Formula; Space group; System; Method; Remark; Result
cubic Mo3Si (trimolybdenum silicide); No. 223; palladium diffusing interstitially; r2SCAN; not checked against measurements; "migration barrier in all three dimensions 1.37 eV; solution energy at the highest saddle point, relative to bulk Pd 7.43 eV"
zincblende gallium(III) arsenide; No. 216; hydrogen interstitial complexed with oxygen replacing arsenic, charge +2, Cs symmetry, local vibrational mode: the 3rd highest of 5, a bend or wag of H across its bond to O; r2SCAN; -; "change in harmonic wavenumber upon deuteration at the defect's H site -120.2 cm^-1; ν(H)/ν(D) (harmonic, H → D at the defect) 1.292; harmonic wavenumber shift Δν on substituting ¹⁸O for ¹⁶O at the defect's oxygen site -4.9 cm^-1"
pristine molybdenum (110) substrate; -; "C atom (bonded to H, 2 C and Ru; one of 4 alike) of intact adsorbed tricarbonyl(1,3-cyclohexadiene)ruthenium, θ = 0.89 nm⁻²"; r2SCAN ΔSCF on r2SCAN+rVV10 geometries; not checked against measurements; initial-state part of the C 1s shift (relative to C bonded to H, 2 C and Ru in gaseous Ru(chd)(CO)3, a mean over 4 such atoms, after adding the adsorbate-free surface's work function) 0.38 eV
(110) surface of CuCl; -; reaction Cu* + dmpe(g) → Cu(dmpe)* (dmpe = 1,2-bis(dimethylphosphino)ethane) at a top Cu atom (originally bonded to 3 Cl), in-plane supercell area: 1.60 nm2; RPBE//r2SCAN+rVV10; "not checked against measurements; the whole slab distorted, so it may not be the real surface"; reaction energy of the ligand's uptake -0.83 eV